[PBEsol] Ge2AlTaO6, Bi_Ge in a sheet, 1 out of 6: total magnetic moment per cell = 1 μB, maximum local spin moment = 0.179 μB
[r²SCAN] beta′-MoO3 (P21/c), P substituting for Mo (4-fold site), 1 in 8: total magnetic moment per cell = 1 μB, maximum local spin moment = 0.513 μB
[HISS] inverse trirutile WV2O6, Ta_W, 1 out of 4: total magnetic moment per cell = 15 μB, maximum local spin moment = 1.648 μB
[mTASK] HfTi3O8 (Immm), neutral O vacancy (site 2 of 3), 36-atom cell: total magnetic moment per cell = 2 μB, maximum local spin moment = 0.293 μB
[r²SCAN] n = 2 Ruddlesden–Popper Sr3Ti2O7, Hf_Sr (9-fold site), x_Hf = 16.7% (remark: doubtful: the moment doesn't fit the electron count, so bands are partly filled on this k-mesh): total magnetic moment per cell = 1.875 μB, maximum local spin moment = 0.491 μB
[PBEsol+U] delafossite YCuO2 (R-3m), Sb substituting for Cu, 1 in 7: total magnetic moment per cell = 2 μB, maximum local spin moment = 0.905 μB
[r²SCAN] Sr6Sn2O (P21/c), neutral Sr vacancy (site 2 of 3), 36-atom cell (remark: doubtful): total magnetic moment per cell = 0.000 μB
[PBEsol0] B20 RuGe, Sn_Ru, 1 out of 16 (remark: doubtful): total magnetic moment per cell = 0.250 μB, maximum local spin moment = 0.151 μB
[PBEsol] Cu3P2O8 (#146), Vac_P (q = 0) (site 1 of 2), supercell of 26 atoms (remark: not the ground state): total magnetic moment per cell = 4.907 μB, maximum local spin moment = 0.577 μB
[r2SCAN+rVV10] BaCa2MgSi2O8 (#147), Sb_Si, 1 out of 6: total magnetic moment per cell = 1 μB, maximum local spin moment = 0.253 μB
[vdW-DF-C09] K2MgC2O6 (#166), Al_C, 1 out of 8 (remark: doubtful: the moment doesn't fit the electron count, so bands are partly filled on this k-mesh): total magnetic moment per cell = 0.556 μB, maximum local spin moment = 0.096 μB
[TM] Mn2InTaO6 (#146), Ta_In (q = 0), supercell of 40 atoms (remark: doubtful): total magnetic moment per cell = 8 μB, maximum local spin moment = 4.381 μB
[PBEsol] ScInGaN3 (#9), Cd_Sc, 1 out of 6: total magnetic moment per cell = 1 μB, maximum local spin moment = 0.159 μB
[r²SCAN] Mg3BN3 (P63/mmc), Mo substituting for Mg (4-fold site), 1 in 24: total magnetic moment per cell = 2 μB
[HSE06] Al3P2As (P3m1), Ge substituting for As, 1 in 4 (remark: doubtful: a missing or small moment may come from starting with too little spin, or none): total magnetic moment per cell = 0.000 μB, maximum local spin moment = 0.000 μB
[TM] Ba3Y2MoO9 (#164), Vac_Ba (q = 0) (site 1 of 2), supercell of 30 atoms: total magnetic moment per cell = 2 μB, maximum local spin moment = 0.303 μB